1. HfGe (Fm-3m, No. 225): DFT (r2SCAN) total magnetic moment per atom 0.0 μB/atom
2. ordered Hf<sub>2</sub>Te<sub>0.5</sub>Se<sub>0.5</sub> (P-6m2, No. 187): DFT (r2SCAN) total magnetic moment per atom 0.0 μB/atom